Sc3N (R3m, rhombohedral) by r²SCAN → shear modulus 57 GPa, Young's modulus 141 GPa